Simulation summary

NbS2F2 in #2
functional: rVV10
remark: doubtful
hole effective mass (harmonic mean over directions): 3.856 mₑ

BaMg2AgZn in #107
functional: r2SCAN meta-GGA
length of lattice vector a: 4.596 Å
c-axis lattice parameter: 12.45 Å
ρ_calc: 4.537 g/cm^3
mean nearest-neighbour (NN) spacing: 2.972 Å
minimum nearest-neighbour distance: 2.816 Å

L12 Au3Cu
functional: r2SCAN-L
D(E) averaged from about 0.4 eV below to about 0.4 eV above EF: 0.287 states/eV per atom

CaMg2Ir in #63
functional: DFT (PBEsol)
mean atomic volume: 21.6 Å^3/atom

NbPd3Zn2 in #123, Ti incorporated on the Nb sublattice, on 1 of 4 sublattice sites
functional: HSE06 hybrid DFT
energy of substitution: -0.34 eV

Au2Cu in #62
functional: DFT (PBEsol)
D(E) averaged from about 0.4 eV below to about 0.4 eV above EF: 0.308 states/eV per atom

KLiCu2Cl4 in #23
functional: mBEEF
remark: doubtful: the result may owe much to the strain of another method's geometry
theoretical band gap: 2.69 eV

KBrF6 in #166, (11-20) face, film 3.8 angstroms in thickness
functional: DFT (PBEsol)
ionization energy: 8.37 eV

NpS in Fm-3m, neutral Np vacancy, 32-atom cell
functional: PBEsol+D3(BJ)-ATM
D(E) averaged from about 0.4 eV below to about 0.4 eV above EF: 2.761 states/eV per atom
spin polarization ratio near the Fermi energy: 79.86 %
largest single-site spin moment (m_max): 3.335 μB

Sr7CaNi4 in P1
functional: r2SCAN meta-GGA
D(E) averaged from about 0.4 eV below to about 0.4 eV above EF: 0.891 states/eV per atom
energy of mixing ΔE_mix (reference states: Ca2Ni and Sr2Ni, both in space group C2/m): 4.173 meV/atom

BaSi4O9 in #188
functional: r2SCAN meta-GGA
median of the energy distribution of optical transitions: 13.64 eV

LaCuO3 in #40, Nd incorporated on the La sublattice, on 1 of 6 sublattice sites
functional: r2SCAN meta-GGA
remark: doubtful: it includes the strain energy of another functional's geometry
energy of substitution: 0.17 eV

GdWO4Cl in #12, Se incorporated on the Cl sublattice, on 1 of 4 sublattice sites
functional: HSE06 hybrid DFT
theoretical electronic gap between occupied and empty levels: 1.710 eV
net spin magnetisation per cell: 29 μB
largest single-site spin moment (m_max): 6.950 μB

BaPt2Ga2 in #129, neutral Pt monovacancy (5-fold site), 30-site supercell, all Δμ = 0 relative to the elemental phases
functional: BEEF-vdW
remark: doubtful: it includes the strain energy of another functional's geometry
E_f: 2.25 eV

AuCu8, film, in (101) orientation,, parent-cubic {311} orientation, thickness of about 10 Å, with replacement of the outermost copper by palladium
functional: DFT (PBEsol)
mean nearest-neighbour (NN) spacing: 2.510 Å
separation of the outermost nuclei along the surface normal: 8.898 Å
distance from a substituent to the closest unsubstituted atom of the slab: 2.488 Å

Li2ZrO3 in #65, (100) face, film 4.2 angstroms in thickness
functional: HSE06 hybrid DFT
ionization energy: 6.77 eV

InGa5Te4S2 in #8, freestanding sheet, layer number N = 1
functional: HSE06+D3(BJ)
remark: doubtful
electron affinity χ: 3.51 eV

Hf3CrAl2C2 in P3m1, B substituting for C (next to 3 Cr and 3 Hf), 1 in 8
functional: r2SCAN meta-GGA
D(E) averaged from about 0.4 eV below to about 0.4 eV above EF: 0.373 states/eV per atom
spin polarization ratio near the Fermi energy: 14.83 %
net spin magnetisation per cell: 6.978 μB
largest single-site spin moment (m_max): 2.109 μB

Ba4Y4SbAs3 in Amm2
functional: DFT (PBEsol)
ΔHf: -0.92 eV atom⁻¹

Y5Bi4S in #87
functional: PET-OMAD-S (machine-learned potential)
ΔHf: -1.16 eV atom⁻¹

Ba2VO4 in #69
functional: HSE06 hybrid DFT
largest single-site spin moment (m_max): 0.973 μB

NiGe in P4/nmm, Pt substituting for Ni, 1 in 16
functional: rVV10
remark: doubtful: it includes the strain energy of another functional's geometry
energy of substitution: -0.18 eV

HfTi3Al2 in P-3m1, Ta substituting for Hf, 1 in 6
functional: DFT (PBEsol)
D(E) averaged from about 0.4 eV below to about 0.4 eV above EF: 0.974 states/eV per atom

Zr3AlS in #63, neutral antisite S on the Al sublattice, 30-site supercell, all Δμ = 0 relative to the elemental phases
functional: r2SCAN meta-GGA
E_f: -1.66 eV